DFT results

formula  case  method  remark  result
the aqueous cleavage of the Si-Cl bond of SiH2(SiH3)-Cl (a cluster model of silicon after a halogen's etch) by OH⁻  3 further explicit waters, etchant at 1 mol/L, direct path with no adduct  r²SCAN-D4/SMD//B3LYP-D4  this method missed its lab check; no saddle was found, so a constrained structure stands in for it; in ωB97M-V/SMD it lies below a neighboring minimum, so is no barrier from that side  Gibbs energy of the transition state relative to the separated reactants (Si-O forms, Si-Cl breaks and H transfer, 25 °C) 27.9 kJ/mol
aqueous Si-F hydrolysis on post-halogen-etch Si (Si(SiH₃)₃-F cluster) with H₃O⁺ as the acid  1 further explicit water, etchant at 1 mol/L, direct path with no adduct  ωB97M-V/SMD//B3LYP-D4  this method missed its lab check; no saddle was found, so a constrained structure stands in for it; with so few waters the separated reactants lie too high, so the etchant seems too reactive  Gibbs energy of the transition state relative to the separated reactants (Si-O forms, Si-F breaks and H transfer, 25 °C) 102.8 kJ/mol
aqueous cleavage of the Sn-O bond of Sn(CH3)(OH)2-OSn(OH)2CH3 (a cluster model of a tin-oxo resist) by water (helped by NH3)  hydrolysis reaction, 3 additional explicit waters, etchant concentration 1 mol/L  ωB97M-V/SMD//B3LYP-D4  this method missed its lab check; no saddle was found, so a constrained structure stands in for it; includes the metal's uptake of water; the metal may hold too few waters; forms with a further bridge, which can be much lower, were left out  Gibbs energy of the transition state relative to the separated reactants (Sn-O breaks, 25 °C) 8.2 kJ/mol
reaction with liquid water that breaks the Zr–N bond in a Zr(OH)₃-NHZr(OH)₃ cluster representing the oxidized surface of zirconium nitride  3 extra explicit H2O, pure water, hydrolysis reaction  PBE0-D3(BJ)/SMD//B3LYP-D4  this method missed its lab check; no saddle was found, so a constrained structure stands in for it; includes the metal's uptake of water; the metal may hold too few waters; forms with a further bridge, which can be much lower, were left out  Gibbs energy of the transition state relative to the separated reactants (Zr-N breaks, 25 °C) -75.4 kJ/mol
the aqueous oxidation of the Ge-H bond of GeH(GeH3)2-H (a cluster model of germanium) by H2O2  no further explicit waters, etchant at 1 mol/L, one-step oxidation  PBE0-D3(BJ)/SMD//B3LYP-D4  this method missed its lab check; a closed shell was kept, though an open one is lower  Gibbs energy of the transition state relative to the separated reactants (Ge-O forms, H-O forms, Ge-H breaks, O-O breaks and H transfer, 25 °C) 124.3 kJ/mol
aqueous cleavage of the Sn-O bond of Sn(OH)3-OSi(OH)3 (a cluster model of a silicate of Sn) by water  3 extra explicit H2O, pure water, hydrolysis reaction  ωB97M-V/C-PCM//B3LYP-D4  this method missed its lab check; no saddle was found, so a constrained structure stands in for it; includes the metal's uptake of water; the metal may hold too few waters; forms with a further bridge, which can be much lower, were left out  Gibbs energy of the transition state relative to the separated reactants (Sn-O breaks, 25 °C) 0.7 kJ/mol
the aqueous oxidation of the Ge-H bond of GeH(GeH3)2-H (a cluster model of germanium) by H2O2 with NH3  3 further explicit waters, etchant at 1 mol/L, its parts already together, one-step oxidation  ωB97M-V/C-PCM//B3LYP-D4  this method missed its lab check; probably too high, as this functional overestimates saddles with a long O-O bond  Gibbs energy of the transition state relative to the separated reactants (Ge-O forms, H-O forms, Ge-H breaks, O-O breaks and H transfer, 25 °C) 177.1 kJ/mol
aqueous cleavage of the Ga-O bond of Ga(OH)2(H2O)-OSi(OH)3 (a cluster model of a silicate of Ga) by water  3 extra explicit H2O, pure water, hydrolysis reaction  r²SCAN-D4/SMD//B3LYP-D4  this method missed its lab check; no saddle was found, so a constrained structure stands in for it; includes the metal's uptake of water; the metal may hold too few waters; forms with a further bridge, which can be much lower, were left out  Gibbs energy of the transition state relative to the separated reactants (Ga-O breaks, 25 °C) 5.3 kJ/mol
aqueous oxidation of the Si-H bond of Si-H at a corner of a ten-atom cage cut from silicon and capped with H, as on a (111) face (a cluster model of silicon) by peracetic acid  oxidation in a single elementary step, 1 molar etchant, 3 more waters included explicitly  ωB97M-V/C-PCM//B3LYP-D4  this method missed its lab check; probably too high, as this functional overestimates saddles with a long O-O bond  Gibbs energy of the transition state relative to the separated reactants (Si-O forms, H-O forms, Si-H breaks, O-O breaks and 4 H transfers, 25 °C) 146.4 kJ/mol
H₃O⁺-mediated hydrolytic rupture of the Hf–N bond of the oxidized hafnium nitride surface model Hf(OH)₃-NHHf(OH)₃ in aqueous acid  hydrolysis reaction, 3 additional explicit waters, etchant concentration 1 mol/L  PBE0-D3(BJ)/SMD//B3LYP-D4  this method missed its lab check; no saddle was found, so a constrained structure stands in for it; includes the metal's uptake of water; the metal may hold too few waters; forms with a further bridge, which can be much lower, were left out  Gibbs energy of the transition state relative to the separated reactants (Hf-N breaks, 25 °C) -102.7 kJ/mol
Ge–Te bond cleavage in GeH₂(OH)-TeGeH₃ (a cluster model of GeTe) by HBr in aqueous solution  extra explicit H2O: 3, etchant: 1 mol/L, preassociated, pathway: direct, no adduct  ωB97M-V/SMD//B3LYP-D4  this method missed its lab check; the vibrations don't confirm a saddle  Gibbs energy of the transition state relative to the separated reactants (Ge-Br forms and Ge-Te breaks, 25 °C) 62.2 kJ/mol
Ge–H bond oxidation in Ge(GeH₃)(OH)₂-H (germanium cluster model) by aqueous H₂O₂  oxidation in a single elementary step, 1 molar etchant, 3 more waters included explicitly  ωB97M-V/C-PCM//B3LYP-D4  this method missed its lab check; probably too high, as this functional overestimates saddles with a long O-O bond  Gibbs energy of the transition state relative to the separated reactants (Ge-O forms, H-O forms, Ge-H breaks, O-O breaks and 4 H transfers, 25 °C) 159.3 kJ/mol
aqueous silicon–hydrogen bond oxidation in the SiH(SiH₃)₂–H cluster model of Si with Br₂ as the oxidizer  oxidation in a single elementary step, 1 molar etchant, 3 more waters included explicitly  r²SCAN-D4/SMD//B3LYP-D4  this method missed its lab check; no saddle was found, so a constrained structure stands in for it  Gibbs energy of the transition state relative to the separated reactants (Si-O forms, H-Br forms, Si-H breaks, Br-Br breaks and H transfer, 25 °C) 38.5 kJ/mol
Si–H bond oxidation by peracetic acid (PAA) in water for the Si(GeH₃)₂(SiH₃)-H cluster model of SiGe  oxidation in a single elementary step, 1 molar etchant, 3 more waters included explicitly  ωB97M-V/C-PCM//B3LYP-D4  this method missed its lab check; probably too high, as this functional overestimates saddles with a long O-O bond  Gibbs energy of the transition state relative to the separated reactants (Si-O forms, H-O forms, Si-H breaks, O-O breaks and H transfer, 25 °C) 157.2 kJ/mol
the aqueous cleavage of the Si-Cl bond of Si(SiH3)3-Cl (a cluster model of silicon after a halogen's etch) by water (helped by F⁻)  3 further explicit waters, etchant at 1 mol/L, direct path with no adduct  PBE0-D3(BJ)/SMD//B3LYP-D4  this method missed its lab check; no saddle was found, so a constrained structure stands in for it  Gibbs energy of the transition state relative to the separated reactants (Si-O forms, Si-Cl breaks and H transfer, 25 °C) 42.7 kJ/mol
oxidation of the Si-Si bond in the silicon cluster model Si(SiH₃)₂(OH)-SiH₃ by Br₂ in aqueous solution  oxidation in a single elementary step, 1 molar etchant, 3 more waters included explicitly  r²SCAN-D4/SMD//B3LYP-D4  this method missed its lab check  Gibbs energy of the transition state relative to the separated reactants (2 Si-Br bonds form, Si-Si breaks and Br-Br breaks, 25 °C) 40.7 kJ/mol; Gibbs energy of the product complex relative to the separated reactants (25 °C) -305.3 kJ/mol
Hf silicate Hf-O scission by OH⁻ (HfF₃-OSi(OH)₃ cluster, aqueous phase)  hydrolysis reaction, 3 additional explicit waters, etchant concentration 1 mol/L  ωB97M-V/SMD//B3LYP-D4  this method missed its lab check; no saddle was found, so a constrained structure stands in for it; includes the metal's uptake of water; the metal may hold too few waters; forms with a further bridge, which can be much lower, were left out  Gibbs energy of the transition state relative to the separated reactants (Hf-O breaks, 25 °C) -85.6 kJ/mol
the aqueous cleavage of the Ta-O bond of TaO(OH)2-OTaO(OH)2 (a cluster model of Ta2O5) by acid hydrolysis with H3O⁺  1 further explicit water, etchant at 1 mol/L, hydrolysis  ωB97M-V/C-PCM//B3LYP-D4  this method missed its lab check; in ωB97M-V/SMD it lies below a neighboring minimum, so is no barrier from that side; includes the metal's uptake of water; the metal may hold too few waters; with so few waters the separated reactants lie too high, so the etchant seems too reactive; forms with a further bridge, which can be much lower, were left out  Gibbs energy of the transition state relative to the separated reactants (Ta-O breaks, 25 °C) -7.3 kJ/mol
aqueous oxidation of the Si-H bond of Si(BH3⁻)(SiH3)(OH)-H (a cluster model of silicon with boron) by H2O2  oxidation in a single elementary step, 1 molar etchant, 3 more waters included explicitly  ωB97M-V/C-PCM//B3LYP-D4  this method missed its lab check; probably too high, as this functional overestimates saddles with a long O-O bond  Gibbs energy of the transition state relative to the separated reactants (Si-O forms, H-O forms, Si-H breaks, O-O breaks and 4 H transfers, 25 °C) 138.9 kJ/mol
F⁻-induced scission of the Ge-H bond of GeH(GeH₃)₂-H (a Ge model cluster) in water  no further explicit waters, etchant at 1 mol/L, direct path with no adduct  ωB97M-V/SMD//B3LYP-D4  this method missed its lab check; no saddle was found, so a constrained structure stands in for it; in ωB97M-V/SMD it lies below a neighboring minimum, so is no barrier from that side; with so few waters the separated reactants lie too high, so the etchant seems too reactive  Gibbs energy of the transition state relative to the separated reactants (Ge-F forms and Ge-H breaks, 25 °C) 110.2 kJ/mol
aqueous cleavage of the Ge-H bond of GeH(GeH3)2-H (a cluster model of germanium) by water (helped by H3PO4)  3 extra explicit H2O, [etchant] = 1 M, direct route, no adduct  r²SCAN-D4/SMD//B3LYP-D4  this method missed its lab check  Gibbs energy of the transition state relative to the separated reactants (Ge-O forms, Ge-H breaks and 3 H transfers, 25 °C) 143.2 kJ/mol; Gibbs energy of the product complex relative to the separated reactants (25 °C) 20.0 kJ/mol
wet chemical oxidation of the Ge-Si bond in SiGe (cluster model Ge(SiH₃)(OH)₂-SiH₃) by aqueous H₂O₂  no further explicit waters, etchant at 1 mol/L, one-step oxidation  ωB97M-V/SMD//B3LYP-D4  this method missed its lab check; probably too high, as this functional overestimates saddles with a long O-O bond  Gibbs energy of the transition state relative to the separated reactants (Ge-O forms, Si-O forms, Ge-Si breaks, O-O breaks and H transfer, 25 °C) 159.2 kJ/mol
Ge–H bond oxidation in GeH(GeH₃)₂-H (germanium cluster model) by aqueous H₂SO₅  1 mol dm⁻³ preassociated etchant, 3 further water molecules treated explicitly, oxidation in one elementary step  ωB97M-V/SMD//B3LYP-D4  this method missed its lab check; probably too high, as this functional overestimates saddles with a long O-O bond  Gibbs energy of the transition state relative to the separated reactants (Ge-O forms, H-O forms, Ge-H breaks and O-O breaks, 25 °C) 123.0 kJ/mol
splitting of the Si–Br bond in SiH(SiH₃)₂–Br (a cluster mimicking Si after halogen-based etching) on reaction with HF under aqueous conditions  3 extra explicit H2O, [etchant] = 1 M, direct route, no adduct  LC-ωPBE-D3(BJ)/SMD//B3LYP-D4  this method missed its lab check; in ωB97M-V/SMD it lies below a neighboring minimum, so is no barrier from that side  Gibbs energy of the transition state relative to the separated reactants (Si-F forms, Si-Br breaks and 2 H transfers, 25 °C) 28.2 kJ/mol
the aqueous oxidation of the Ge-Ge bond of GeH(GeH3)(SiH3)-GeH3 (a cluster model of SiGe) by HO2⁻  3 further explicit waters, etchant at 1 mol/L, one-step oxidation  ωB97M-V/SMD//B3LYP-D4  this method missed its lab check; probably too high, as this functional overestimates saddles with a long O-O bond  Gibbs energy of the transition state relative to the separated reactants (2 Ge-O bonds form, Ge-Ge breaks and O-O breaks, 25 °C) 122.4 kJ/mol
reaction of aqueous OH⁻ with SiH(SiH₃)₂-Br (a cluster model of Si after halogen etching) that breaks the Si-Br bond  3 extra explicit H2O, [etchant] = 1 M, direct route, no adduct  ωB97M-V/C-PCM//B3LYP-D4  this method missed its lab check; no saddle was found, so a constrained structure stands in for it  Gibbs energy of the transition state relative to the separated reactants (Si-O forms, Si-Br breaks and H transfer, 25 °C) 37.5 kJ/mol
H₃O⁺-mediated hydrolytic rupture of the Zr–N bond of the oxidized zirconium nitride surface model Zr(OH)₃-NHZr(OH)₃ in aqueous acid  hydrolysis reaction, 3 additional explicit waters, etchant concentration 1 mol/L  ωB97M-V/C-PCM//B3LYP-D4  this method missed its lab check; no saddle was found, so a constrained structure stands in for it; includes the metal's uptake of water; the metal may hold too few waters; forms with a further bridge, which can be much lower, were left out  Gibbs energy of the transition state relative to the separated reactants (Zr-N breaks, 25 °C) -145.7 kJ/mol
oxidation of the Ge–H bond in the SiGe cluster model Ge(SiH₃)₃–H by HO₂⁻ in water  oxidation in a single elementary step, 1 molar etchant, 3 more waters included explicitly  ωB97M-V/SMD//B3LYP-D4  this method missed its lab check; probably too high, as this functional overestimates saddles with a long O-O bond  Gibbs energy of the transition state relative to the separated reactants (Ge-O forms, H-O forms, Ge-H breaks and O-O breaks, 25 °C) 126.4 kJ/mol
Ge–H bond oxidation by peracetic acid (PAA) in water for the Ge(SiH₃)₃-H cluster model of SiGe  oxidation in a single elementary step, 1 molar etchant, 3 more waters included explicitly  ωB97M-V/SMD//B3LYP-D4  this method missed its lab check; probably too high, as this functional overestimates saddles with a long O-O bond  Gibbs energy of the transition state relative to the separated reactants (Ge-O forms, H-O forms, Ge-H breaks and O-O breaks, 25 °C) 127.0 kJ/mol
GeH₂(GeH₃)-H + HO₂⁻ reaction (aqueous Ge–H oxidation, Ge cluster model)  oxidation in a single elementary step, 1 molar etchant, 3 more waters included explicitly  ωB97M-V/SMD//B3LYP-D4  this method missed its lab check; probably too high, as this functional overestimates saddles with a long O-O bond  Gibbs energy of the transition state relative to the separated reactants (Ge-O forms, H-O forms, Ge-H breaks and O-O breaks, 25 °C) 139.9 kJ/mol
the aqueous cleavage of the Zr-O bond of Zr(OH)3-OZr(OH)3 (a cluster model of ZrO2) by water (helped by NH3)  3 further explicit waters, etchant at 1 mol/L, hydrolysis  ωB97M-V/C-PCM//B3LYP-D4  this method missed its lab check; in ωB97M-V/SMD it lies below a neighboring minimum, so is no barrier from that side; includes the metal's uptake of water; the metal may hold too few waters; forms with a further bridge, which can be much lower, were left out  Gibbs energy of the transition state relative to the separated reactants (Zr-O breaks, 25 °C) -44.8 kJ/mol
aqueous cleavage of the Sn-O bond of Sn(CH3)(OH)2-OSn(OH)2CH3 (a cluster model of a tin-oxo resist) by OH⁻  hydrolysis reaction, 3 additional explicit waters, etchant concentration 1 mol/L  PBE0-D3(BJ)/SMD//B3LYP-D4  this method missed its lab check; no saddle was found, so a constrained structure stands in for it; includes the metal's uptake of water; the metal may hold too few waters; forms with a further bridge, which can be much lower, were left out  Gibbs energy of the transition state relative to the separated reactants (Sn-O breaks, 25 °C) -18.0 kJ/mol